Task: estimate the PBEsol at r2SCAN's lattice result for a complex of an Al-for-Si substitution and a S-for-O substitution (Al(Si)–S(O)) in low quartz (SiO2) (charge +3, C1 symmetry, local vibrational mode: the only one, mainly a stretch of O-S, in a phonon gap) (remark: its lab check passed, but had no case like this; the structure may be metastable in r2SCAN).
Answer: ν_harm 903 cm-1